Calculations on TaNbCSe2 [P3m1] with r2SCAN+rVV10 yield an Im ε<sub>inter</sub> at ħω = 0.5 eV of 32, an Im ε<sub>inter</sub> at ħω = 0.75 eV of 35, an Im ε<sub>inter</sub> at ħω = 1 eV of 29, an Im ε<sub>inter</sub> at ħω = 1.25 eV of 12, an Im ε<sub>inter</sub> at ħω = 1.5 eV of 9.3 and an Im ε<sub>inter</sub> at ħω = 2 eV of 8.9.